First-principles data

Formula & Space group & Method & Remark & Mean atomic volume [Å^3/atom] \\
\hline
CoNiSi₄ & C2/m, No. 12 & PET-OMAD-S (machine-learned potential) & - & 12.7 \\
FeAg₃ & Pm3̄m, No. 221 & PET-OMat-S (machine-learned potential) & not the ground state & 16.7 \\